Computed values

Crystal, Space group, Case, Functional, Result
(100)-oriented Se8S surface, "C2, no. 5", -, r²SCAN+rVV10, valence band maximum below the vacuum level 5.29 eV
potassium lithium tin telluride KLiSn2Te3, "P63/mmc, no. 194", -, r²SCANh, volume per atom 32.8 Å^3/atom
magnesium tin nitride Mg3SnN, "Pm-3m, no. 221", -, r2SCAN, bulk modulus 81 GPa
Rb4HgGa12Sb6P4, I-43m, -, r2SCAN, bulk modulus 53 GPa
Na3(CN2)(N3), Pm-3m, -, r2SCAN, static k value 6.1
Sn2AsTe, "R-3m, no. 166", -, PBEsol, net spin moment 0.00 μB per atom
PF3, "R-3, no. 148", -, HSE06+D3, calculated energy band gap 6.99 eV
Nb-Mo-Ga compound NbMo2Ga, "Fm-3m, no. 225", -, r2SCAN, bulk modulus 209 GPa
cadmium beryllium palladium telluride CdBe5Pd2Te8, "P-4m2, no. 115", temperature: 300, "Boltzmann equation in PET-MAD, on a structure that the potential relaxed and DFT didn't", "proportion of lattice thermal conductivity due to interband phonon tunnelling at room temperature (Boltzmann transport, machine-learned interatomic potential) 1.83 %; proportion of heat-carrying phonon scattering due to 4-phonon interactions at room temperature (Peierls-Boltzmann equation, machine-learning force field) 9.7 %; phonon MFP at 50% of cumulative κL at room temperature from the Boltzmann transport equation with an MLIP 41.0 nm; aa component of the lattice thermal conductivity tensor at room temperature (phonon Boltzmann equation, ML interatomic potential) 9.45 W m-1 K-1; lattice thermal conductivity along the b axis at room temperature from the Boltzmann transport equation with a machine-learning potential 9.45 W m-1 K-1; c-axis phonon thermal conductivity κph at room temperature (Boltzmann transport equation, MLFF) 1.72 W m-1 K-1"
Mg8Ti3TaCO7N4, "P63mc, no. 186", -, "r²SCAN, from the optical spectrum", plasma frequency ωp of the free electrons 1.91 eV
cesium scandium selenide CsScSe2, "R-3m, no. 166", -, r2SCAN, formation energy from the elements -1.83 eV per atom
Al2HfTi5N9H2, "P3m1, no. 156", -, r2SCAN, formation energy from the elements -1.59 eV per atom
lithium calcium oxide Li2CaO, "P4/nmm, no. 129", -, PBEsol, electron-phonon resistivity at room temperature along the direction of highest conductivity 18.31 μΩ-cm; resistivity anisotropy ρ_max/ρ_min 516.12; electron-phonon resistivity at 77 K in the Ziman approximation 3.81 μΩ-cm; phonon-limited (1/ρ)(dρ/dT) at room temperature 0.377 % per K; electron momentum relaxation time at room temperature (Drude model) 13.0 fs; unscreened plasma energy ħω_p calculated with the PBEsol functional 3.70 eV
Ba4Ca2NdAgHf8O24, "Pm, no. 6", -, r2SCAN, density 8.10 g/cm3; formation energy with respect to competing phases 53 meV/atom
CaLa(O2)2F, "Cmcm, no. 63", -, r2SCAN, shear modulus G 44 GPa; modulus of elasticity 114 GPa
LiAlSi3As4, Pmc21, -, r²SCAN+rVV10, bulk modulus 40 GPa
beta-BBO (BaB2O4), -, -, HSE06, ion-clamped dielectric constant 2.58; lowest optical phonon frequency at Γ 48 cm⁻¹; maximum zone-center phonon frequency with LO-TO splitting 1565 cm⁻¹
Cs2NiGeO4, Pca21, temperature: 300, Boltzmann equation in r²SCAN+U, mean relative phonon linewidth at room temperature (r2SCAN+U) 11.1 %
TlPbZrTaO6, "Pmn21, no. 31", -, r2SCAN, net spin moment 0.00 μB per atom
magnesium zirconium oxide MgZr2O5, "Cmcm, no. 63", -, r2SCAN, volume per atom 13.5 Å^3/atom
W15Te6Se10S14, "P-6, no. 174", -, HSE06+D3, calculated energy band gap 0.97 eV
Sc-Zr-Mo-Tc compound ScZr3MoTc7, "P3m1, no. 156", spin-orbit: if heavy, anisotropic Eliashberg theory in r²SCAN, "anisotropic Eliashberg Tc (r2SCAN, with any spin-orbit correction) 16.9 K"
potassium titanium oxide K2Ti2O5, "C2/m, no. 12", -, r2SCAN, shear modulus G 33 GPa; modulus of elasticity 86 GPa
rocksalt CdO, -, -, HSE06, valence band complexity factor Nv*K* from HSE06 14.9; smallest principal hole effective mass (HSE06) 0.88 m₀; HSE06 hole effective mass along the heaviest direction 0.88 m₀; minimum vertical separation between the two highest valence bands near the VBM (HSE06) 0.02 eV; assured Nv*K* for holes (HSE06) 12.3; assured HSE06 hole DOS effective mass 4.64 m₀